Simulation summary

At the PBE0 level, HfLi₄CO₆ [C2] shows a calculated electronic band gap of 7.02 eV.
At the rev-vdW-DF2 level, AlB₂N₃ [P6̄m2] shows an average volume per atom of 10.7 A^3/atom.